First-principles data

Crystal, Space group, System, Method, Work function [eV]
Sn4PSe3, I4/mmm, "(100) surface, 14.5 Å film", EV93, 3.73